Simulation summary

## Ge(111) surface with each topmost Ge atom bonded to one H atom, etch step (*Ge)2GeCl2 + HCl(g) → (*Ge)GeCl3 + *GeH (HCl breaking the Ge-Ge back bond; once the site has reacted with 1 HCl), simulation box with 1.25 nm² in-plane area
HSE06-D3(BJ)//r2SCAN+rVV10 with a ωB97M-V cluster correction results
remark: r2SCAN+rVV10 missed its lab check on barriers
activation energy from the adsorbed state: 2.22 eV
saddle-point energy relative to the separated-reactant asymptote: 1.97 eV
back-reaction barrier: 1.97 eV

## clean (11-20) surface of InN, reaction NH3(g) → NH2* + H* (dissociative adsorption; NH2 goes to the In atom and H to the N atom) at two bonded surface atoms (bare In and bare N), slab model with a 1.40 nm² lateral cell
r2SCAN+rVV10 results
remark: this method missed its lab check on barriers
activation energy from the adsorbed state: 1.21 eV
ΔE<sub>TS</sub> with reactants at infinite separation as reference: -0.35 eV
reverse barrier height E<sub>b</sub>,rev: 1.03 eV

## hydroxylated rutile SnO<sub>2</sub>(110) with 4.7 terminal OH and 4.7 μ-OH per nm², reaction O-H* + In(acac)3 → O-In(acac)2* + Hacac (first ligand exchange), slab model with a 1.29 nm² lateral cell
rev-vdW-DF2//r2SCAN+rVV10 results
remark: r2SCAN+rVV10 missed its lab check on barriers; crowded by its periodic images; sensitive to the slab's thickness; the saddle may be that of another motion
activation energy from the adsorbed state: 0.22 eV
ΔE<sub>TS</sub> with reactants at infinite separation as reference: -0.93 eV
reverse barrier from an intermediate: 0.17 eV

## dimer-reconstructed (100) face of Si<sub>0.5</sub>Ge<sub>0.5</sub> with OH bound to each dimer's silicon atom and H to its germanium partner, alternating sides along the row, etch step (*GeH)(*Si)2Si(OH) + H2O(g) + H2O(g) → (*GeH)(*Si)Si(OH)2 + *SiH + H2O(g) (H2O breaking the Si-Si back bond, with a second H2O as the proton's relay), silicon atom with starting bonds of 1.66 Å to oxygen, 2.35 and 2.36 Å to silicon and 2.47 Å to germanium, losing the 2.36 Å bond, 1.22 nm² simulation cell
r2SCAN+rVV10 results
remark: this method missed its lab check on barriers; one random arrangement of the alloy
activation energy from the adsorbed state: 1.80 eV
saddle-point energy relative to the separated-reactant asymptote: 0.45 eV
backward activation energy E<sub>a</sub>,b (adsorbed products as reference): 1.76 eV

## α-cristobalite SiO2(101) with 4.9 NH2 per nm², etch step (*O)3Si(NH2) + HCl(g) → (*O)3SiCl + NH3(g) (HCl replacing NH2), 1.63 nm² cell
rev-vdW-DF2//r2SCAN+rVV10 results
remark: r2SCAN+rVV10 missed its lab check on barriers; a higher saddle may lie on the way; a lower path may exist; a proton is already shared or passed in the adsorbed state; the saddle covers only a later part of the step; the surface is metastable, as it has a lower form
activation energy from the adsorbed state: 1.23 eV

## hydroxylated m-HfO<sub>2</sub>(-111) with 2.3 terminal and 2.3 bridging OH groups per nm², reaction O-Si(OEt)3* + H2O → O-Si(OH)(OEt)2* + EtOH (co-reactant's ligand exchange; following O-H* + Si(OEt)4 → O-Si(OEt)3* + EtOH; the grafted Si is bonded to two O of the surface), slab model with a 1.31 nm² lateral cell
ωB97M-V//r2SCAN+rVV10 results
remark: r2SCAN+rVV10 missed its lab check on barriers; a higher saddle may lie on the way; the barrier may be largely the molecule's release from another site
activation energy from the adsorbed state: 1.98 eV
ΔE<sub>TS</sub> with reactants at infinite separation as reference: 0.60 eV

## otherwise clean Ge(111)-2×2 with adatoms, reaction Cl* + H* → HCl(g) (recombinative desorption) at an adatom and the nearest rest atom (Ge-Cl and Sn-H), 1.66 nm² cell
rev-vdW-DF2//r2SCAN+rVV10 results
remark: r2SCAN+rVV10 missed its lab check on barriers
activation barrier: 0.82 eV
energy barrier of the reverse surface reaction, from adsorbed products: 0.29 eV

## TiN(100) at zero adsorbate coverage, etch step O2(g) → 2 O (each on 1 Ti) (O2 breaking its O-O bond), periodic surface cell, 1.16 nm² in area
r2SCAN+rVV10 results
remark: not checked against measurements
activation energy from the adsorbed state: 0.23 eV
saddle-point energy relative to the separated reactants: -2.98 eV
transition-state energy relative to the final state, E<sub>TS</sub> − E<sub>FS</sub>: 3.18 eV

## β-ZrF<sub>4</sub>(100) with one extra ZrF<sub>4</sub> unit, ligand transfer F* + AlCl(CH3)2 → Cl* + AlF(CH3)2, which hands Cl to the added Zr atom (originally bonded to 6 F; already with 2 Cl in place of as many F), periodic surface cell, 1.54 nm² in area
r2SCAN+rVV10 results
remark: this method missed its lab check on barriers; a higher saddle may lie on the way; a lower path may exist; the barrier may be largely the molecule's release from another site
activation energy from the adsorbed state: 1.24 eV
saddle-point energy relative to the separated reactants: -0.51 eV
transition-state energy relative to the adsorbed products: 0.44 eV
effective barrier including desorption, defined as the largest rise from any state to a later state: 1.94 eV

## diamond(100)-(2×1), with one H on each dimer atom, etch step (*C)2(*CH)CH + H2O(g) → (*C)(*CH)CH(OH) + *CH (H2O breaking the C-C back bond), 1.01 nm² cell
HSE06-D3(BJ)//r2SCAN+rVV10 with a ωB97M-V cluster correction results
remark: r2SCAN+rVV10 missed its lab check on barriers
activation energy from the adsorbed state: 5.60 eV
saddle-point energy relative to the separated-reactant asymptote: 5.50 eV
back-reaction barrier: 1.92 eV
overall energy barrier (largest rise from any state to a later one): 5.60 eV

## fluorinated β-phase Ga<sub>2</sub>O<sub>3</sub>(010) with 11.6 F per square nanometre, ligand transfer F* + Ga(NMe2)3 → NMe2* + GaF(NMe2)2, which hands NMe2 to a top Ga atom (originally bonded to 3 F and 2 O), periodic surface cell, 1.37 nm² in area
r2SCAN+rVV10 results
remark: this method missed its lab check on barriers; a higher saddle may lie on the way; the surface is metastable, as it has a lower form
activation energy from the adsorbed state: 1.48 eV
saddle-point energy relative to the separated reactants: -2.45 eV
transition-state energy relative to the adsorbed products: 1.37 eV
effective barrier including desorption, defined as the largest rise from any state to a later state: 2.71 eV

## pristine α-Al<sub>2</sub>O<sub>3</sub>(0001), etch step COF2(g) → COF (on 1 Al and 1 O) + F (on 1 Al), with the surface's Al-Al, Al-O and Al-O parted (COF2 breaking its C-F bond), simulation box with 1.37 nm² in-plane area
r2SCAN+rVV10 results
remark: not checked against measurements; a higher saddle may lie on the way; a lower path may exist
activation energy from the adsorbed state: 0.43 eV
saddle-point energy relative to the separated-reactant asymptote: -0.53 eV
back-reaction barrier: 2.30 eV

## GaAs(110) surface, no adsorbates or surface termination groups, reaction TiCl4 → TiCl3* + Cl* (dissociative adsorption), slab model with a 1.35 nm² lateral cell
rev-vdW-DF2//r2SCAN+rVV10 results
remark: r2SCAN+rVV10 missed its lab check on barriers
activation energy from the adsorbed state: 0.20 eV
ΔE<sub>TS</sub> with reactants at infinite separation as reference: -0.53 eV
reverse barrier height E<sub>b</sub>,rev: 0.28 eV
overall energy barrier (largest rise from any state to a later one): 0.20 eV

## fluorinated m-ZrO<sub>2</sub>(-111) with 18.0 F/nm², ligand transfer F* + SiCl3(CH3) → Cl* + SiFCl2(CH3), which hands Cl to a top Zr atom (originally bonded to 5 F and 3 O), periodic surface cell, 1.33 nm² in area
r2SCAN+rVV10 results
remark: this method missed its lab check on barriers; a higher saddle may lie on the way; the starting site has a lower form; the surface is metastable, as it has a lower form
activation energy from the adsorbed state: 0.83 eV
saddle-point energy relative to the separated reactants: 0.31 eV
transition-state energy relative to the adsorbed products: 0.58 eV
effective barrier including desorption, defined as the largest rise from any state to a later state: 0.83 eV

## otherwise H-covered 3C-SiC(001)-2×1, reaction BH3(g) → BH2* + H* (dissociative adsorption) at the two atoms of one dimer (bare Si and bare Si), slab model with a 1.52 nm² lateral cell
HSE06-D3(BJ)//r2SCAN+rVV10 results
remark: r2SCAN+rVV10 missed its lab check on barriers
activation energy from the adsorbed state: 0.17 eV
ΔE<sub>TS</sub> with reactants at infinite separation as reference: -1.75 eV
reverse barrier height E<sub>b</sub>,rev: 1.92 eV

## hydroxylated wurtzite ZnO(0001) with 5.6 bridging OH/nm², reaction O-SnMe(NMe2)2* + H2O → O-SnMe(NMe2)(OH)* + HNMe2 (co-reactant's ligand exchange; following O-H* + SnMe(NMe2)3 → O-SnMe(NMe2)2* + HNMe2; the grafted Sn is bonded to one O and one OH of the surface), slab model with a 1.08 nm² lateral cell
r2SCAN+rVV10 results
remark: this method missed its lab check on barriers; a barrierless path may exist; a higher saddle may lie on the way; the polar slab has an unscreened field; the reference surface relaxed to a lower form; the surface rearranged as it relaxed
E<sub>a</sub> (relative to an intermediate): 1.15 eV
ΔE<sub>TS</sub> with reactants at infinite separation as reference: -0.61 eV
reverse barrier from an intermediate: 0.83 eV

## GaN(0001) with three Cl for every four top Ga atoms, ligand transfer Cl* + H(Me2amd) → Me2amd* + HCl (Me2amd = N,N'-dimethylacetamidinate), which hands Me2amd to a top Ga atom (originally bonded to 3 N and 2 Cl), periodic surface cell, 1.05 nm² in area
HSE06-D3(BJ)//r2SCAN+rVV10 results
remark: r2SCAN+rVV10 missed its lab check on barriers; a higher saddle may lie on the way; a lower path may exist; the polar slab has an unscreened field; the saddle may be that of another motion
activation energy from the adsorbed state: 1.55 eV
saddle-point energy relative to the separated reactants: 1.05 eV
reverse barrier from an intermediate: 1.00 eV

## pristine AlN(11-20), reaction N2H4(g) → N2H3* + H* (dissociative adsorption; N2H3 goes to the Al atom and H to the N atom) at two bonded surface atoms (bare Al and bare N), simulation box cross-sectional area: 1.07 nm2
HSE06-D3(BJ)//r2SCAN+rVV10 results
remark: r2SCAN+rVV10 missed its lab check on barriers
activation energy from the adsorbed state: 1.75 eV
saddle-point energy relative to the reactant asymptote: -0.74 eV
energy barrier in the reverse direction: 1.28 eV

## amorphous HfOF<sub>2</sub>, ligand transfer F* + SiCl2(CH3)2 → Cl* + SiFCl(CH3)2, which hands Cl to a top Hf atom (originally bonded to 6 F), periodic surface cell, 1.39 nm² in area
rev-vdW-DF2//r2SCAN+rVV10 results
remark: r2SCAN+rVV10 missed its lab check on barriers; one site of one small amorphous model; the barrier may be largely the molecule's release from another site
activation energy from the adsorbed state: 0.94 eV
saddle-point energy relative to the separated reactants: 0.24 eV
transition-state energy relative to the adsorbed products: 0.78 eV

## clean (110) facet of rutile-structured TiO<sub>2</sub>, ligand transfer O* + SiF4 → O-SiF3* + F*, which hands F to a top Ti atom (originally bonded to 5 O), periodic surface cell, 1.15 nm² in area
r2SCAN+rVV10 results
remark: not checked against measurements; sensitive to the slab's thickness
activation energy from the adsorbed state: 0.38 eV
saddle-point energy relative to the separated reactants: -0.33 eV
transition-state energy relative to the final state, E<sub>TS</sub> − E<sub>FS</sub>: 1.29 eV
overall barrier (largest rise from any state to a later one): 0.38 eV

## bare InP(110), etch step CH3Cl(g) → CH3 (on 1 P) + Cl (on 1 In) (CH3Cl breaking its C-Cl bond), 1.47 nm² cell
RPBE//r2SCAN+rVV10 results
remark: not checked against measurements
activation energy from the adsorbed state: 0.70 eV
saddle-point energy relative to the separated reactants: 0.70 eV
transition-state energy relative to the final state, E<sub>TS</sub> − E<sub>FS</sub>: 1.79 eV

## hydrogen-covered silicon (111) surface, reaction Si(SiH3)4(g) + H* → Si(SiH3)3* + SiH4(g) (exchange with a surface group; the two bonds swap partners) at a surface Si atom, slab model with a 1.15 nm² lateral cell
r2SCAN+rVV10 results
remark: not checked against measurements
activation energy from the adsorbed state: 2.77 eV
ΔE<sub>TS</sub> with reactants at infinite separation as reference: 2.44 eV
energy barrier of the reverse surface reaction, from adsorbed products: 2.89 eV
energetic span of the reaction path, desorption included (largest rise from any state to a later one): 2.77 eV

## a-Zn<sub>2</sub>SiO<sub>4</sub>, reaction Zn-O + H2 → Zn-H + H-O of one molecule with one Zn-O bond, at one 3.36 Å bond chosen for a low-lying TS, where the attacked Zn has 3 O neighbors and the leaving O has 1 Si and 2 Zn, at 65°, 113° and 139° to the bond
PBE0-D3(BJ) on r2SCAN+rVV10 geometries results
remark: barely checked against measurements; a learned potential made the glass; other bonds change too; probably about 0.2 eV too low, to judge by coupled cluster on molecules; the search is unsure in glasses with a metal; reducing the cations instead may be far more favourable; the attacked bond doesn't fully break; a higher saddle may lie on the way
barrier height from the molecule's lowest-energy configuration adjacent to the bond: 0.29 eV

## β-Si<sub>3</sub>N<sub>4</sub>(0001) surface with 6.0 NH<sub>2</sub>/nm² and 6.0 NH/nm², reaction N-H* + Ti(OEt)4 → N-Ti(OEt)3* + EtOH (first ligand exchange), simulation box cross-sectional area: 1.50 nm2
HSE06-D3(BJ)//r2SCAN+rVV10 results
remark: r2SCAN+rVV10 missed its lab check on barriers
activation energy from the adsorbed state: 0.70 eV
saddle-point energy relative to the reactant asymptote: -0.43 eV
reverse energy barrier from the product state before desorption: 0.20 eV
overall barrier for reaction and desorption, taken as the largest uphill energy difference from any earlier to any later state: 1.02 eV